Simulation summary

With r2SCAN, we obtain for Sm2Rh3Ge [R-3m] (remark: 4f moments left out) a net moment of 0.00 μB per atom.
Calculations on the (001) surface of Zr4AgN2 [Cmcm] with r2SCAN yield a surface energy of 1.91 J/m².